Crystal & Symmetry & System & Theory & Remark & Result \\
\hline
Ag9Ga2Sn & P4/mmm & neutral Ag vacancy (site 4 of 4), 24-atom cell & GGA-PBEsol & doubtful & mean density of states in a window of roughly ±0.4 eV centred on E_F 0.353 states/eV per atom \\
Ru₅PdGa₅Pb & C2 & closely spaced impurity pair & HSEsol & - & mean density of states in a window of roughly ±0.4 eV centred on E_F 0.268 states/eV per atom \\
Zr₂WGe₂ & P4/mbm & Nb incorporated on the Zr sublattice (NbZr), substituted fraction x = 1/12 & r2SCAN+SOC & - & mean density of states in a window of roughly ±0.4 eV centred on E_F 0.336 states/eV per atom \\
Co26Pb & Fm-3m & - & LDA & - & mean density of states in a window of roughly ±0.4 eV centred on E_F 1.235 states/eV per atom; spin polarization near E_F -55.24 %; maximum local spin moment 1.647 μB \\